Simulation summary

HSE06 on r2SCAN+rVV10 geometries gives a substrate-free ZrO2 film 3 cation layers thick, cut parallel to the (110) plane of the tetragonal P42/nmc crystal (indexed with a = 3.6 Å, b = 3.6 Å, c = 5.2 Å, no adsorbates) (remark: not checked against measurements; the film left that phase as it relaxed, and what it became depends on the search; the k-mesh can miss a band edge) an ionisation energy I (mean of top and bottom faces) of 8.23 eV, an electron affinity averaged over both surfaces of 2.96 eV and a calculated energy band gap (counting any surface states) of 5.26 eV.
one-shot HSE06 on r2SCAN+rVV10 orbitals and geometries predicts that a free-standing (-101) film of 8 cation layers cut from monoclinic (P21/c) Hf0.5Zr0.5O2 (Hf and Zr in alternate planes, with 2 H2O taken up on each face per 35 Å² cell) (remark: not checked against measurements; sensitive to the arrangement of H; the k-mesh can miss a band edge) has an ionisation energy I (mean of top and bottom faces) of 7.36 eV, an electron affinity averaged over both surfaces of 1.80 eV and a calculated energy band gap (counting any surface states) of 5.56 eV.